DFT results

- Mg2GeO4 (magnesium orthogermanate) [Imma, no. 74]: WC (remark: doubtful: it includes the strain energy of another functional's geometry) formation energy -2.36 eV/atom
- K2Au2TiSe4 [C222, no. 21]: DFT (LDA) (remark: doubtful: it includes the strain energy of another functional's geometry) formation energy -0.83 eV/atom
- C8H21NO4Te [P-1, no. 2]: rVV10 formation energy -0.35 eV/atom
- Rh3Ir5 [I-4m2, no. 119]: DFT-HSE06 (remark: doubtful: it includes the strain energy of another functional's geometry) formation energy -0.03 eV/atom
- MgHg2SSe2 [P3m1]: r2SCAN+rVV10 (remark: doubtful: it includes the strain energy of another functional's geometry) formation energy -0.55 eV/atom
- Zn2OS [Pmmn, no. 59]: DFT-r2SCAN formation energy -1.08 eV/atom
- La2Au2AlInGa4 [Pmm2, no. 25]: DFT-PBEsol formation energy -0.67 eV/atom
- MnCo2Al2Ga2 [Fmm2, no. 42]: DFT-PBEsol formation energy -0.36 eV/atom
- ScAlO3 (scandium aluminate) [P63/mmc, no. 194]: DFT-r2SCAN formation energy -3.17 eV/atom
- CsMg3CdAs3 [Pmm2, no. 25]: MACE-MPA-0 (machine-learned potential) formation energy -0.56 eV/atom
- Sc2Te3 (scandium(III) telluride) [Fmm2, no. 42]: r2SCAN+D3(BJ) formation energy -1.41 eV/atom
- LaYAgAl [P4mm, no. 99]: DFT-PBEsol formation energy -0.35 eV/atom
- As8S9 [R-3m, no. 166]: PET-MAD-S 1.6 (machine-learned potential) (remark: doubtful: it includes the strain energy of another functional's geometry) formation energy -0.06 eV/atom
- HgIn7 [Fm-3m, no. 225]: DFT-r2SCAN formation energy 0.00 eV/atom
- PtNi2Al4 [R-3m, no. 166]: DFT-r2SCAN formation energy -0.51 eV/atom
- Ti3MoGe2 [P-3m1]: DFT-HSE06 (remark: doubtful: it includes the strain energy of another functional's geometry) formation energy -0.54 eV/atom
- Mg6FeS6O2 [I4/mmm, no. 139]: DFT-HSE06 formation energy -1.39 eV/atom
- Ba2Rh2Zn [Immm]: DFT-PBEsol formation energy -0.26 eV/atom
- La3Si2 [P4/mbm, no. 127]: DFT-HSE06 formation energy -0.72 eV/atom
- Sn7Si [Cm, no. 8]: AM05 formation energy 0.08 eV/atom
- BaRuO3 (barium ruthenate) [P21/m, no. 11]: DFT (LDA) formation energy -2.10 eV/atom
- Sc2CoNiZn2 [Pmna, no. 53]: WC (remark: doubtful: it includes the strain energy of another functional's geometry) formation energy -0.40 eV/atom
- Ti6W5Al [Immm]: DFT-r2SCAN formation energy -0.02 eV/atom
- Al7Bi3As2Sb2 [R3m, no. 160]: DFT-PBEsol formation energy -0.06 eV/atom